Computed values

Compound & Space group & System & Functional & Remark & Result \\
\hline
Pd₄LaCa₃ & P4/mmm & Mg_{Ca} defect (next to 6 Ca and 8 Pd), 1 in 12 & r2SCAN & doubtful & electronic DOS in a window of about ±0.4 eV centered on the Fermi energy 0.368 states/eV per atom \\
Al₈LaMg₃ & P3m1 & Ge_{Al} defect (site 1 of 4), 4.17% Ge & PBEsol & - & electronic DOS in a window of about ±0.4 eV centered on the Fermi energy 0.430 states/eV per atom \\
Au₄Ti & C2/m & Sb_{Au} defect, 1 in 24 & HSE06 & - & electronic DOS in a window of about ±0.4 eV centered on the Fermi energy 0.435 states/eV per atom \\
AgAuPd₂Sc₄ & R3̄m & - & TM & - & electronic DOS in a window of about ±0.4 eV centered on the Fermi energy 0.812 states/eV per atom \\
Y6In2NO & Fm-3m & neutral In vacancy, 40-atom cell & r2SCAN & - & electronic DOS in a window of about ±0.4 eV centered on the Fermi energy 0.576 states/eV per atom \\
Sc4ZrNi2Bi & Fmmm & Ag substituting for Bi, 1 in 4 & PBEsol & - & electronic DOS in a window of about ±0.4 eV centered on the Fermi energy 1.123 states/eV per atom \\
Hf₅Te₄ & I4/m & Re_{Hf} defect (12-fold site), 1 in 15 & MS1 & - & electronic DOS in a window of about ±0.4 eV centered on the Fermi energy 0.536 states/eV per atom \\
Al₄Cu₃Mn & P4/mmm & - & TM & - & electronic DOS in a window of about ±0.4 eV centered on the Fermi energy 0.339 states/eV per atom; spin polarization near the Fermi level -17.49 %; largest on-site spin moment 2.612 μB \\
AuIr₂Sc₄ & R3̄m & Hf_{Sc} defect (11-fold site), 1 in 16 & r2SCAN & - & electronic DOS in a window of about ±0.4 eV centered on the Fermi energy 0.499 states/eV per atom \\
Pd₂Co₄Fe₂Mn & P3m1 & Ni_{Pd} defect (site 2 of 2), 25% Ni & PBEsol & - & electronic DOS in a window of about ±0.4 eV centered on the Fermi energy 1.300 states/eV per atom; spin polarization near the Fermi level -31.70 %; net spin magnetization integrated over the cell 23.18 μB; largest on-site spin moment 2.642 μB \\
Zn₈LaMg₄ & C2/m & Cd_{Mg} defect, 1 in 8 & HSE06 & - & electronic DOS in a window of about ±0.4 eV centered on the Fermi energy 0.237 states/eV per atom \\
Zr₂Si & I4/mcm & Nb_{Zr} defect, 1 in 16 & r2SCAN & - & electronic DOS in a window of about ±0.4 eV centered on the Fermi energy 0.493 states/eV per atom \\
AlTiLa₃S₇ & P6₃ & - & PBEsol & - & electronic DOS in a window of about ±0.4 eV centered on the Fermi energy 0.321 states/eV per atom; spin polarization near the Fermi level 47.30 %; largest on-site spin moment 0.784 μB \\
Ag₂Mo₅ & I4/mmm & In_{Ag} defect, 1 in 10 & LDA & doubtful: the cells may differ in a second way, such as a distortion that only some of them made, so their differences needn't come from the stated change & electronic DOS in a window of about ±0.4 eV centered on the Fermi energy 0.732 states/eV per atom \\
Y4Zn3In & R-3m & Hg substituting for In, 1 in 4 & r2SCAN & - & electronic DOS in a window of about ±0.4 eV centered on the Fermi energy 0.708 states/eV per atom \\
SnAg₂Au & P4/mmm & neutral v_{Ag} defect, 32-atom cell & mBEEF & - & electronic DOS in a window of about ±0.4 eV centered on the Fermi energy 0.315 states/eV per atom \\
GaCo₂W & P4/mmm & neutral Ga_{W} defect, 32-atom cell & HSE06 & - & electronic DOS in a window of about ±0.4 eV centered on the Fermi energy 0.299 states/eV per atom \\
Zn₃Ni₇ & C2/m & - & PBEsol & - & electronic DOS in a window of about ±0.4 eV centered on the Fermi energy 1.099 states/eV per atom; spin polarization near the Fermi level -24.17 %; largest on-site spin moment 0.311 μB \\
GaZnAg₆ & P4/mmm & - & PBEsol & - & electronic DOS in a window of about ±0.4 eV centered on the Fermi energy 0.292 states/eV per atom \\
Ga5AlN5As & Cm & C substituting for N (site 3 of 5), 1 in 15 & PBEsol & - & electronic DOS in a window of about ±0.4 eV centered on the Fermi energy 0.027 states/eV per atom \\
MoTa₂Se₄Te₂ & P3m1 & Sb_{Te} defect (site 2 of 2), 1 in 8 & r2SCAN+SOC & doubtful: the cells may differ in a second way, such as a distortion that only some of them made, so their differences needn't come from the stated change & electronic DOS in a window of about ±0.4 eV centered on the Fermi energy 0.528 states/eV per atom \\
Fe₄ScSi₂ & P4₂/mnm & neutral v_{Fe} defect, 28-atom cell & HSE06 & - & electronic DOS in a window of about ±0.4 eV centered on the Fermi energy 0.433 states/eV per atom; spin polarization near the Fermi level -22.68 %; net spin magnetization integrated over the cell 37.33 μB; largest on-site spin moment 2.825 μB \\
Pd₃Pt₃Ti₂ & P6₃/mmc & - & HSE06 & - & electronic DOS in a window of about ±0.4 eV centered on the Fermi energy 0.192 states/eV per atom \\
Mg2Pd5Al & Pbam & - & HSEsol & - & electronic DOS in a window of about ±0.4 eV centered on the Fermi energy 0.178 states/eV per atom \\
Co₃Fe₅B₄ & Cm & neutral v_{Co} defect (next to 4 B, 4 Co and 7 Fe), 36-atom cell & HSE06 & - & electronic DOS in a window of about ±0.4 eV centered on the Fermi energy 0.277 states/eV per atom; spin polarization near the Fermi level -13.94 %; net spin magnetization integrated over the cell 52.53 μB; largest on-site spin moment 3.190 μB \\
Hf3B2Bi & P63/mmc & neutral B vacancy, 36-atom cell & r2SCAN+SOC & - & electronic DOS in a window of about ±0.4 eV centered on the Fermi energy 0.338 states/eV per atom \\
Nb2FeB2 & P4/mbm & neutral Fe-on-Nb antisite, 30-atom cell & SCAN+rVV10 & - & electronic DOS in a window of about ±0.4 eV centered on the Fermi energy 0.390 states/eV per atom; spin polarization near the Fermi level 13.79 %; net spin magnetization integrated over the cell 14.38 μB; largest on-site spin moment 2.799 μB \\
Ag₂MgBa₂ & P4/mbm & Li_{Mg} defect, 1 in 6 & HISS & - & electronic DOS in a window of about ±0.4 eV centered on the Fermi energy 0.600 states/eV per atom \\
Ag5Al3 & R3m & Ga substituting for Al (site 1 of 3), 1 in 12 & PBEsol & - & electronic DOS in a window of about ±0.4 eV centered on the Fermi energy 0.279 states/eV per atom \\
Fe₂SrSe₄ & I4/m & - & PBEsol & - & electronic DOS in a window of about ±0.4 eV centered on the Fermi energy 0.757 states/eV per atom; spin polarization near the Fermi level -8.83 %; largest on-site spin moment 0.371 μB \\
AlAg₄Cu₄ & Cm & - & r2SCAN & - & electronic DOS in a window of about ±0.4 eV centered on the Fermi energy 0.295 states/eV per atom \\
Co₄MnY & F4̄3m & - & r2SCAN+rVV10 & - & electronic DOS in a window of about ±0.4 eV centered on the Fermi energy 0.836 states/eV per atom; spin polarization near the Fermi level -63.12 %; largest on-site spin moment 3.959 μB \\